{"formula": "struvite-type NH4NiPO4·6H2O", "observed": "refractive index = 1.522 (at 589 nm, least principal value), refractive index = 1.53 (at 589 nm, middle principal value)", "xc": "r2SCAN+U+rVV10 shifted to the HSE06 gap", "refractive index at 589 nm (along a)": 1.53, "refractive index at 589 nm (along b)": 1.53, "refractive index at 589 nm (along c)": 1.52}
{"formula": "orthorhombic TlZnScF6", "sg": "#74", "xc": "r²SCAN", "field gradient Vzz (Sc) [×10²¹ V/m²]": -2.01, "field gradient's asymmetry (Sc)": 0.83, "quadrupole coupling size (Sc) [MHz]": 10.7, "highest NQR line (Sc) [MHz]": 2.12}
{"formula": "orthorhombic C9H8N2O7", "sg": "#43", "xc": "r²SCAN", "r2SCAN gap without the coupling [eV]": 4.65}
{"formula": "orthorhombic Ag2SiTe3", "sg": "#36", "xc": "r2SCAN+rVV10", "electron mass (along c) [m_e]": 0.24, "electron mass (along a) [m_e]": 0.37, "electron mass (along b) [m_e]": 0.53}
{"formula": "monoclinic Cs2Pr2ZrSe6", "sg": "#12", "xc": "r2SCAN+rVV10 shifted to the HSE06 gap", "refractive index at long wavelengths": 2.36, "electronic permittivity": 5.59, "refractive index at 589 nm": 2.61, "birefringence at long wavelengths": 0.187, "birefringence at 589 nm": 0.313, "onset of direct absorption at 1 per μm [eV]": 2.87}
{"formula": "monoclinic NaAg2PtBr8", "sg": "#10", "xc": "r2SCAN+rVV10", "mean Bader charge (Na) [e]": 0.87, "mean Bader charge (Ag) [e]": 0.58, "mean Bader charge (Pt) [e]": 0.66, "mean Bader charge (Br) [e]": -0.34}
{"formula": "hexagonal Mg14CrCu", "sg": "#187", "xc": "r²SCAN", "states at the Fermi level [per eV per atom]": 0.33}
{"formula": "hexagonal Sc2Fe3Ir", "sg": "#194", "xc": "r²SCAN", "plasma frequency [eV]": 2.62, "rms Fermi velocity [×10⁵ m/s]": 2.70, "resistivity times mean free path [×10⁻¹⁶ Ω m²]": 21.3, "lowest plasma frequency [eV]": 2.33, "highest plasma frequency [eV]": 3.11, "resistivity times mean free path along best axis [×10⁻¹⁶ Ω m²]": 15.0}